monoclinic In2Sb2Te3Se3 (space group Pm) | HISS (remark: doubtful: it includes the strain energy of another functional's geometry) | formation energy referenced to the R3m phases of InSbTe3 and InSbSe3 11.66 meV per atom